Relaxed structures from a DFT study of COOH adsorbed on Si/Ti-terminated C54-TiSi2(131) (axes a < b < c)

They can include metastable forms and reference structures, such as a clean host or a free molecule. Learned potentials proposed many of the starting structures, and made any amorphous part.

A slab (CHO2Si48Ti24), relaxed in rev-vdW-DF2 with the first 36 atoms held:
76
Lattice="11.2998 0 0 -0.3276 9.7828 0 0 0 22.5" pbc="T T F"
Ti 2.534 0.134 6.02
Si -0.004 1.211 6
Si 8.731 2.317 6.04
Ti 6.192 3.394 6.02
Si 3.653 4.472 6
Si 1.088 5.578 6.04
Ti 9.849 6.655 6.02
Si 7.311 7.733 6
Si 4.746 8.839 6.04
Si 6.667 0.95 6.576
Si 4.103 2.057 6.615
Ti 1.564 3.134 6.596
Si 10.325 4.211 6.576
Si 7.76 5.317 6.615
Ti 5.221 6.395 6.596
Si 2.682 7.472 6.576
Si 0.117 8.578 6.615
Ti 8.879 9.656 6.596
Si 4.083 0.167 8.302
Si 1.518 1.274 8.342
Ti 10.279 2.351 8.322
Si 7.74 3.428 8.302
Si 5.175 4.535 8.342
Ti 2.636 5.612 8.322
Si 0.098 6.689 8.302
Si 8.832 7.796 8.342
Ti 6.294 8.873 8.322
Si 8.189 1.013 8.918
Ti 5.651 2.09 8.898
Si 3.112 3.168 8.878
Si 0.547 4.274 8.918
Ti 9.308 5.351 8.898
Si 6.769 6.428 8.878
Si 4.204 7.535 8.918
Ti 1.666 8.612 8.898
Si 10.427 9.69 8.878
Si 0.515 2.397 10.634
Si 4.172 5.642 10.612
Si 7.827 8.916 10.62
Si 5.598 0.257 10.678
Ti 3.05 1.328 10.671
Si 9.254 3.511 10.679
Ti 6.7 4.583 10.662
Si 1.616 6.777 10.678
Ti 10.363 7.843 10.677
Ti 9.728 1.044 11.216
Si 7.22 2.145 11.177
Si 10.844 5.399 11.191
Ti 5.738 7.567 11.209
Si 3.242 8.676 11.174
Si 0.951 0.005 11.266
Si 4.606 3.265 11.295
Ti 2.077 4.302 11.268
Si 8.244 6.529 11.252
Ti 7.133 0.274 12.886
Si 4.685 1.278 12.899
Si 8.301 4.565 12.864
Ti 3.199 6.823 12.865
Si 0.698 7.804 12.904
Si 9.262 8.982 12.947
Si 2.036 2.431 12.952
Ti 10.794 3.552 12.967
Si 5.66 5.728 12.963
Si -0.003 0.963 13.436
Ti 6.213 3.258 13.449
Si 8.699 2.13 13.487
Si 3.714 4.316 13.522
Si 1.244 5.442 13.47
Ti 9.844 6.509 13.547
Si 7.259 7.567 13.471
Si 4.767 8.643 13.539
Ti 2.224 9.777 13.453
C -0.022 5.096 14.795
O 11.076 3.771 15.21
O 10.503 6.014 15.324
H 10.214 3.71 15.687

A slab (CHO2Si48Ti24), relaxed in rev-vdW-DF2 with the first 36 atoms held:
76
Lattice="11.2998 0 0 -0.3276 9.7828 0 0 0 22.5" pbc="T T F"
Ti 2.534 0.134 6.02
Si -0.004 1.211 6
Si 8.731 2.317 6.04
Ti 6.192 3.394 6.02
Si 3.653 4.472 6
Si 1.088 5.578 6.04
Ti 9.849 6.655 6.02
Si 7.311 7.733 6
Si 4.746 8.839 6.04
Si 6.667 0.95 6.576
Si 4.103 2.057 6.615
Ti 1.564 3.134 6.596
Si 10.325 4.211 6.576
Si 7.76 5.317 6.615
Ti 5.221 6.395 6.596
Si 2.682 7.472 6.576
Si 0.117 8.578 6.615
Ti 8.879 9.656 6.596
Si 4.083 0.167 8.302
Si 1.518 1.274 8.342
Ti 10.279 2.351 8.322
Si 7.74 3.428 8.302
Si 5.175 4.535 8.342
Ti 2.636 5.612 8.322
Si 0.098 6.689 8.302
Si 8.832 7.796 8.342
Ti 6.294 8.873 8.322
Si 8.189 1.013 8.918
Ti 5.651 2.09 8.898
Si 3.112 3.168 8.878
Si 0.547 4.274 8.918
Ti 9.308 5.351 8.898
Si 6.769 6.428 8.878
Si 4.204 7.535 8.918
Ti 1.666 8.612 8.898
Si 10.427 9.69 8.878
Si 0.513 2.399 10.631
Si 4.174 5.639 10.643
Si 7.84 8.917 10.621
Si 5.599 0.251 10.688
Ti 3.049 1.322 10.679
Si 9.257 3.522 10.683
Ti 6.704 4.588 10.67
Si 1.636 6.774 10.682
Ti 10.357 7.853 10.653
Ti 5.774 7.551 11.145
Ti 9.727 1.046 11.192
Si 7.224 2.148 11.177
Si 10.889 5.413 11.19
Si 3.24 8.66 11.229
Si 0.942 0.016 11.26
Si 4.606 3.248 11.305
Ti 2.079 4.296 11.253
Si 8.274 6.52 11.258
Si 0.612 7.829 12.789
Ti 7.147 0.285 12.88
Si 4.669 1.247 12.929
Ti 10.788 3.55 12.899
Si 8.323 4.549 12.897
Si 5.636 5.745 12.941
Si 1.968 2.432 12.982
Ti 3.131 6.847 13.034
Si 9.315 9.006 12.974
Ti 6.193 3.261 13.447
Ti 9.839 6.533 13.443
Si 7.309 7.561 13.445
Si 11.207 1.078 13.485
Si 8.733 2.122 13.515
Si 3.649 4.284 13.495
Si 1.031 5.435 13.534
Si 4.934 8.528 13.474
Ti 2.188 9.737 13.559
C 2.771 7.647 15.054
O 2.226 8.796 15.294
H 3.497 6.15 15.928
O 3.151 7.032 16.186

A slab (CHO2Si48Ti24), relaxed in rev-vdW-DF2 with the first 36 atoms held:
76
Lattice="11.2998 0 0 -0.3276 9.7828 0 0 0 22.5" pbc="T T F"
Ti 2.534 0.134 6.02
Si -0.004 1.211 6
Si 8.731 2.317 6.04
Ti 6.192 3.394 6.02
Si 3.653 4.472 6
Si 1.088 5.578 6.04
Ti 9.849 6.655 6.02
Si 7.311 7.733 6
Si 4.746 8.839 6.04
Si 6.667 0.95 6.576
Si 4.103 2.057 6.615
Ti 1.564 3.134 6.596
Si 10.325 4.211 6.576
Si 7.76 5.317 6.615
Ti 5.221 6.395 6.596
Si 2.682 7.472 6.576
Si 0.117 8.578 6.615
Ti 8.879 9.656 6.596
Si 4.083 0.167 8.302
Si 1.518 1.274 8.342
Ti 10.279 2.351 8.322
Si 7.74 3.428 8.302
Si 5.175 4.535 8.342
Ti 2.636 5.612 8.322
Si 0.098 6.689 8.302
Si 8.832 7.796 8.342
Ti 6.294 8.873 8.322
Si 8.189 1.013 8.918
Ti 5.651 2.09 8.898
Si 3.112 3.168 8.878
Si 0.547 4.274 8.918
Ti 9.308 5.351 8.898
Si 6.769 6.428 8.878
Si 4.204 7.535 8.918
Ti 1.666 8.612 8.898
Si 10.427 9.69 8.878
Ti 3.056 1.315 10.644
Si 0.515 2.398 10.618
Si 4.175 5.64 10.618
Si 7.828 8.91 10.62
Si 5.603 0.255 10.676
Si 9.26 3.521 10.69
Ti 6.708 4.585 10.669
Si 1.603 6.784 10.686
Ti 10.355 7.85 10.682
Ti 9.731 1.042 11.201
Si 7.242 2.136 11.181
Si 10.875 5.406 11.191
Ti 5.741 7.564 11.207
Si 3.239 8.669 11.171
Si 0.954 0.005 11.256
Si 4.633 3.231 11.293
Ti 2.085 4.305 11.287
Si 8.26 6.519 11.276
Ti 7.137 0.273 12.888
Si 4.67 1.276 12.883
Si 1.995 2.385 12.905
Ti 10.808 3.533 12.916
Si 8.335 4.54 12.914
Ti 3.136 6.847 12.881
Si 0.667 7.836 12.928
Si 5.649 5.73 12.953
Si 9.286 8.998 12.959
Ti 2.234 9.776 13.443
Si 11.25 1.035 13.481
Si 8.732 2.111 13.508
Ti 6.206 3.266 13.549
Si 3.634 4.417 13.454
Si 1.007 5.461 13.526
Ti 9.837 6.537 13.452
Si 7.268 7.565 13.488
Si 4.776 8.63 13.538
C 4.145 3.688 15.156
O 5.389 3.569 15.401
H 2.393 3.369 15.797
O 3.318 3.203 16.088

A slab (CHO2Si48Ti24), relaxed in rev-vdW-DF2 with the first 36 atoms held:
76
Lattice="11.2998 0 0 -0.3276 9.7828 0 0 0 22.5" pbc="T T F"
Ti 2.534 0.134 6.02
Si -0.004 1.211 6
Si 8.731 2.317 6.04
Ti 6.192 3.394 6.02
Si 3.653 4.472 6
Si 1.088 5.578 6.04
Ti 9.849 6.655 6.02
Si 7.311 7.733 6
Si 4.746 8.839 6.04
Si 6.667 0.95 6.576
Si 4.103 2.057 6.615
Ti 1.564 3.134 6.596
Si 10.325 4.211 6.576
Si 7.76 5.317 6.615
Ti 5.221 6.395 6.596
Si 2.682 7.472 6.576
Si 0.117 8.578 6.615
Ti 8.879 9.656 6.596
Si 4.083 0.167 8.302
Si 1.518 1.274 8.342
Ti 10.279 2.351 8.322
Si 7.74 3.428 8.302
Si 5.175 4.535 8.342
Ti 2.636 5.612 8.322
Si 0.098 6.689 8.302
Si 8.832 7.796 8.342
Ti 6.294 8.873 8.322
Si 8.189 1.013 8.918
Ti 5.651 2.09 8.898
Si 3.112 3.168 8.878
Si 0.547 4.274 8.918
Ti 9.308 5.351 8.898
Si 6.769 6.428 8.878
Si 4.204 7.535 8.918
Ti 1.666 8.612 8.898
Si 10.427 9.69 8.878
Si 0.51 2.389 10.618
Ti 6.712 4.572 10.643
Si 4.177 5.66 10.619
Si 7.831 8.898 10.622
Si 5.588 0.26 10.686
Ti 3.039 1.331 10.679
Si 9.257 3.514 10.676
Si 1.619 6.779 10.686
Ti 10.366 7.842 10.666
Ti 9.723 1.042 11.21
Si 7.222 2.142 11.174
Ti 2.089 4.303 11.199
Si 10.903 5.391 11.175
Si 3.232 8.67 11.191
Si 0.943 -0.001 11.272
Si 4.61 3.268 11.255
Si 8.29 6.49 11.288
Ti 5.744 7.566 11.31
Ti 7.115 0.317 12.887
Si 4.645 1.324 12.929
Ti 10.79 3.53 12.887
Si 8.326 4.539 12.886
Si 5.654 5.642 12.911
Ti 3.158 6.793 12.908
Si 0.694 7.802 12.898
Si 9.299 8.986 12.946
Si 1.968 2.481 12.959
Ti 2.516 0.018 13.449
Ti 6.219 3.252 13.442
Si 11.252 1.036 13.485
Si 8.752 2.109 13.538
Si 3.603 4.3 13.485
Si 1.094 5.361 13.504
Ti 9.871 6.523 13.538
Si 7.302 7.664 13.498
Si 4.635 8.735 13.511
C 7.902 6.895 15.139
O 9.158 6.869 15.41
O 7.07 6.275 15.991
H 7.62 5.859 16.693

A slab (CHO2Si48Ti24), relaxed in rev-vdW-DF2 with the first 36 atoms held:
76
Lattice="11.2998 0 0 -0.3276 9.7828 0 0 0 22.5" pbc="T T F"
Ti 2.534 0.134 6.02
Si -0.004 1.211 6
Si 8.731 2.317 6.04
Ti 6.192 3.394 6.02
Si 3.653 4.472 6
Si 1.088 5.578 6.04
Ti 9.849 6.655 6.02
Si 7.311 7.733 6
Si 4.746 8.839 6.04
Si 6.667 0.95 6.576
Si 4.103 2.057 6.615
Ti 1.564 3.134 6.596
Si 10.325 4.211 6.576
Si 7.76 5.317 6.615
Ti 5.221 6.395 6.596
Si 2.682 7.472 6.576
Si 0.117 8.578 6.615
Ti 8.879 9.656 6.596
Si 4.083 0.167 8.302
Si 1.518 1.274 8.342
Ti 10.279 2.351 8.322
Si 7.74 3.428 8.302
Si 5.175 4.535 8.342
Ti 2.636 5.612 8.322
Si 0.098 6.689 8.302
Si 8.832 7.796 8.342
Ti 6.294 8.873 8.322
Si 8.189 1.013 8.918
Ti 5.651 2.09 8.898
Si 3.112 3.168 8.878
Si 0.547 4.274 8.918
Ti 9.308 5.351 8.898
Si 6.769 6.428 8.878
Si 4.204 7.535 8.918
Ti 1.666 8.612 8.898
Si 10.427 9.69 8.878
Si 0.542 2.365 10.606
Si 9.313 3.469 10.598
Si 4.167 5.65 10.618
Si 7.833 8.919 10.621
Si 5.599 0.272 10.687
Ti 3.049 1.325 10.68
Ti 6.708 4.599 10.715
Si 1.608 6.785 10.689
Ti 10.36 7.852 10.678
Ti 9.739 1.034 11.217
Si 7.229 2.155 11.192
Ti 2.092 4.299 11.209
Si 10.894 5.414 11.196
Ti 5.738 7.58 11.158
Si 3.242 8.667 11.17
Si 4.609 3.262 11.294
Si 8.276 6.535 11.328
Si 0.628 9.767 11.284
Ti 10.829 3.501 12.842
Si 8.409 4.467 12.833
Ti 7.137 0.301 12.894
Si 4.685 1.301 12.936
Si 5.569 5.768 12.925
Ti 3.131 6.807 12.881
Si 1.985 2.448 12.963
Si 0.677 7.776 12.954
Si 9.279 8.963 12.988
Ti 2.229 9.769 13.445
Si -0.026 1.025 13.495
Si 8.813 2.069 13.549
Ti 6.205 3.295 13.5
Si 3.606 4.319 13.501
Si 1.094 5.354 13.514
Si 7.142 7.61 13.465
Si 4.751 8.641 13.498
Ti 9.841 6.493 13.556
C 8.234 5.06 14.72
O 7.2 4.418 15.368
O 9.057 5.71 15.409
H 7.184 4.626 16.331
